rhombohedral Ba₈Pt₃Si₄₃ (R32); r²SCAN; Si–Si nearest-neighbor distance 2.32 Å; shortest Pt–Si bond length 2.35 Å; shortest Ba–Si bond length 3.26 Å
Ba3Fe3N5 (P-1); r²SCAN; shortest Fe–N bond length 1.82 Å; shortest Ba–N bond length 2.69 Å
monoclinic GaUI₄ (C2/m); r2SCAN+rVV10; shortest U–I bond length 3.09 Å; shortest Ga–I bond length 3.24 Å
C15H11NO4S (P-1); r2SCAN+rVV10; shortest H–N bond length 1.03 Å; shortest C–H bond length 1.08 Å; shortest C–O bond length 1.26 Å; C–C nearest-neighbor distance 1.36 Å; shortest O–S bond length 1.44 Å
tetragonal PdCuIn₄ (I422); r²SCAN; shortest Pd–Cu bond length 2.69 Å; shortest Pd–In bond length 2.84 Å
orthorhombic GdSi₃N₅ (P2₁2₁2₁); r²SCAN; shortest Si–N bond length 1.67 Å; shortest Gd–N bond length 2.33 Å
monoclinic Nb₂Mn₄Zn₃C₃ (C2/c); r²SCAN; shortest Mn–C bond length 1.98 Å; shortest Nb–C bond length 2.17 Å; Zn–Zn nearest-neighbor distance 2.56 Å
monoclinic CuCd(SeO₃)₂ (P2₁/c); r2SCAN+U; shortest Se–O bond length 1.69 Å; shortest Cu–O bond length 1.92 Å; shortest Cd–O bond length 2.29 Å
K2CuCr2O8·2H2O (P-1); r²SCAN; shortest O–H bond length 0.99 Å; shortest Cr–O bond length 1.61 Å; shortest Cu–O bond length 1.94 Å; shortest K–O bond length 2.68 Å
orthorhombic BaPd₂Si (Cmcm); r²SCAN; shortest Pd–Si bond length 2.49 Å; shortest Ba–Pd bond length 3.36 Å
Zr2TaSi2 (P4/mbm); r²SCAN; Si–Si nearest-neighbor distance 2.43 Å; shortest Zr–Si bond length 2.69 Å; shortest Ta–Si bond length 2.71 Å
trigonal NaSnSbTe₃ (P3m1); r2SCAN+rVV10; shortest Sn–Te bond length 3.05 Å; shortest Sb–Te bond length 3.09 Å; shortest Na–Te bond length 3.22 Å
CaP (P-6m2); r²SCAN; P–P nearest-neighbor distance 2.35 Å; shortest Ca–P bond length 2.83 Å
monoclinic PrTmS₃ (P2₁/m); r²SCAN; shortest Tm–S bond length 2.60 Å; shortest Pr–S bond length 2.85 Å
orthorhombic Y₂Ni₂SiC (Immm); r²SCAN; shortest Ni–C bond length 1.79 Å; shortest Ni–Si bond length 2.29 Å; shortest Y–C bond length 2.53 Å
cubic Rb₂AsF₆ (Fm3̄m); r²SCAN; shortest As–F bond length 1.89 Å; shortest Rb–F bond length 3.05 Å